Simulation summary

compound	symmetry	case	functional	remark	result
SnH4	I-43m	-	DFT (LDA)	doubtful	hole mass (harmonic mean over directions) 0.993 m_e
LiGeBiSe3	P3m1	-	DFT-r2SCAN	-	hole mass (harmonic mean over directions) 0.737 m_e; shear modulus (Hill average) 15.78 GPa; Young's modulus (Hill average) 41.68 GPa; elastic constant C11 84.32 GPa; elastic constant C12 28.76 GPa
Ba₄SbBr₅	C2/m, No. 12	-	DFT-PBEsol	doubtful	hole mass (harmonic mean over directions) 1.549 m_e
LiSr₂AuO₄ (lithium strontium gold oxide)	P4/mmm, No. 123	+1% biaxial strain in the (001) plane	WC	-	hole mass (harmonic mean over directions) 1.311 m_e
SbOBr	P4/nmm, No. 129	-	r2SCAN+rVV10	-	hole mass (harmonic mean over directions) 0.722 m_e
HgGe₂O₅	P-1, No. 2	-	DFT-PBEsol	doubtful	hole mass (harmonic mean over directions) 2.907 m_e
Sc₂VAsO₈	I-4, No. 82	-	DFT-r2SCAN	doubtful	hole mass (harmonic mean over directions) 2.530 m_e
cubic double perovskite Sr₂AlTaO₆	-	+0.5% biaxial strain in the (110) plane	DFT-PBEsol	doubtful	hole mass (harmonic mean over directions) 1.116 m_e
RbNiO6I	P312	at 1.5 GPa	PBEsol+U	doubtful	hole mass (harmonic mean over directions) 4.479 m_e
MgCd3S4	R3m	-	DFT-PBEsol	-	hole mass (harmonic mean over directions) 0.377 m_e
ordered In₀.₆Al₀.₄P₀.₂Sb₀.₈	C2, No. 5	-	DFT-r2SCAN	-	hole mass (harmonic mean over directions) 0.129 m_e
In3GaAl2Sb5P	Cm	-	MS0	-	hole mass (harmonic mean over directions) 0.104 m_e; median energy of the optical transitions 3.343 eV